First-principles data

DFT (r2SCAN) gives Cs2HfF4Br2 [C2/m] (+2% biaxial strain in the (001) plane) a first-shell F bond distance (max.) of 1.974 Å and an out-of-plane strain ε_⊥ for the (001) orientation of -1.663 %. r2SCAN+D3(BJ) predicts that C10H4F3NO2S [P21/c] (at 6 GPa) has a first-shell F bond distance (max.) of 1.350 Å and a ΔV/V of -19.38 %. HSE06+D3 predicts that C6F4I2 [P21/c] (-1% biaxial strain in the (001) plane) has a first-shell F bond distance (max.) of 1.337 Å. hybrid DFT (HSE06) predicts that In2F3 [C2/m] (+1.5% biaxial strain in the (001) plane) has a first-shell F bond distance (max.) of 2.922 Å and an out-of-plane strain ε_⊥ for the (001) orientation of -1.820 %. hybrid DFT (HSE06) predicts that Ag5PO4F2 [Amm2] (-1.5% uniaxial strain along [100]) has a first-shell F bond distance (max.) of 2.615 Å and a strain averaged over the two transverse directions of 0.765 %. HSE06+D3 gives fluorine [Cmce] (at 2 GPa) a first-shell F bond distance (max.) of 1.388 Å and a ΔV/V of -16.22 %. HSE06+D3 predicts that iodine pentafluoride [Cmc21] (+1% biaxial strain in the (001) plane) has a first-shell F bond distance (max.) of 1.913 Å and an out-of-plane strain ε_⊥ for the (001) orientation of -0.548 %. HSE06+D3 predicts that AsOF [Cc] (at 4 GPa) has a first-shell F bond distance (max.) of 1.791 Å and a ΔV/V of -18.45 %. r2SCAN+D3(BJ) predicts that tetrafluorobenzene [P21/c] (at 4 GPa) has a first-shell F bond distance (max.) of 1.340 Å and a ΔV/V of -16.38 %. HSE06+D3 gives PdO2F2 [P-1] a first-shell F bond distance (max.) of 2.115 Å. DFT (r2SCAN) predicts that Sc3SbIn2F14 [Imm2] (at 5 GPa) has a first-shell F bond distance (max.) of 2.520 Å and a ΔV/V of -5.690 %. r2SCAN+rVV10 predicts that NiOF3 [C2/m] (-1.6% uniaxial strain along [010]) has a first-shell F bond distance (max.) of 2.021 Å and a strain averaged over the two transverse directions of 0.530 %. DFT (r2SCAN) predicts that monoclinic ScOF [P21/c] (+1% biaxial strain in the (001) plane) has a first-shell F bond distance (max.) of 2.265 Å and an out-of-plane strain ε_⊥ for the (001) orientation of -0.672 %. hybrid DFT (HSE06) gives RbSeO2F [P21/m] (-0.8% biaxial strain in the (001) plane) a first-shell F bond distance (max.) of 1.862 Å and an out-of-plane strain ε_⊥ for the (001) orientation of 0.468 %. hybrid DFT (HSE06) predicts that ZnGaF5 [Immm] has a first-shell F bond distance (max.) of 1.899 Å. r2SCAN+D3(BJ) predicts that PdO2F5 [P1] (-1.2% uniaxial strain along [001]) has a first-shell F bond distance (max.) of 2.117 Å and a strain averaged over the two transverse directions of 0.441 %.